Computed values

Ni9Pt2Ge [P4/mmm] by r2SCAN meta-GGA -> site-projected magnetic moment of Pt 0.30 Bohr magnetons